Simulation summary

| Crystal | Space group | Functional | Remark | Result |
|---|---|---|---|---|
| Hf6PtAu | #200 | r2SCAN | - | Hf 5d partial density of states at the Fermi level per eV per Hf atom 1.04; Pt 5d partial density of states at the Fermi level per eV per Pt atom 0.22; Au 5d partial density of states at the Fermi level per eV per Au atom 0.098 |
| K2CdPdF6 | Fm-3m | r²SCAN shifted to the HSE06 gap | - | refractive index in the long-wavelength limit 1.55; ion-clamped dielectric constant 2.42; real part of the complex refractive index at 589 nm 1.58; Abbe's number 25; E_onset (direct absorption, α = 1/μm) 3.67 eV; theoretical onset energy in excess of the band gap E_g 0.42 eV |
| SrZn2Ge2 | I4/mmm | r2SCAN | - | volume-specific absorption cross-section σ_abs/V of a small sphere in H₂O (400–700 nm) 10 μm²/μm³; volume-specific absorption cross-section σ_abs/V of a small sphere in H₂O (700–1350 nm) 4.3 μm²/μm³ |
| CaZn2GaAl | #119 | r2SCAN | - | interband imaginary permittivity ε″ at 0.5 eV 25; interband imaginary permittivity ε″ at 0.75 eV 24; interband imaginary permittivity ε″ at 1 eV 13; interband imaginary permittivity ε″ at 1.25 eV 13; interband imaginary permittivity ε″ at 1.5 eV 14; interband imaginary permittivity ε″ at 2 eV 25 |
| Ag2InSe3 | #9 | r²SCAN+rVV10 | - | unscreened plasma frequency 2.36 eV; root mean square (RMS) electron velocity on the Fermi surface 3.34 ×10⁵ m/s; electrical resistivity times electron MFP 31.8 ×10⁻¹⁶ Ω m²; min. plasma freq. 2.01 eV; highest plasma frequency ω_p in any direction 2.78 eV; ρ_0λ along the best axis 22.6 ×10⁻¹⁶ Ω m² |
| MoPt2-type CrNi2 | Immm | r2SCAN | - | avg. Bader charge (Cr) 0.73 e; avg. Bader charge (Ni) -0.36 e |
| CaLaIrPd | #216 | r2SCAN | - | volume per atom 22.1 Å³ per atom |
| ordered MnGa0.5Al0.5 | #123 | r2SCAN | - | formation enthalpy -0.28 eV/atom |
| ZrH2I2Br2 | C2/m | r²SCAN+rVV10 | - | energy separation ΔE to the next valence band 0.05 eV |
| Ag5PTe6 | #12 | r²SCAN+rVV10 | - | principal component of the electric field gradient at the phosphorus site 0.33 ×10²¹ V/m²; P-site field-gradient asymmetry parameter 0.27 |
| Cu2AgZn8 | C2/m | r2SCAN | - | formation enthalpy -0.04 eV/atom |
| BaPd3 | #166 | r2SCAN | - | μ_0M 0.036 T; P(E_F) -13 % |
| ScMoMn4 | F-43m | r2SCAN | - | absolute value of the nuclear quadrupole coupling constant of molybdenum 0.671 MHz; highest nuclear quadrupole resonance frequency of molybdenum 0.201 MHz; principal component of the electric field gradient at the manganese site 1.65 ×10²¹ V/m²; Mn-site field-gradient asymmetry parameter 0.83; absolute value of the nuclear quadrupole coupling constant of manganese 13.2 MHz; highest nuclear quadrupole resonance frequency of manganese 3.58 MHz |
| Cs2LiGeBr5 | #36 | r²SCAN+rVV10 | - | Br 4p-band center vs. VBM (occupied states) -1.51 eV |
| HfTaCAs | #164 | r2SCAN | metallic, and in good metals electrons carry most of the heat | B/G ratio 1.48; longitudinal acoustic velocity 5.61 km s⁻¹; transverse wave speed c_T 3.34 km s⁻¹; average sound speed v_avg 3.70 km s⁻¹; T_Debye 448 K; amorphous limit of the lattice thermal conductivity 1.1 W/(m·K) |
| YAuO3 | Pbcm | r2SCAN | - | electron effective mass along the c axis 1.0 m0; electron m* (∥ b) 5.0 m0; electron effective mass along [100] 9.7 m0 |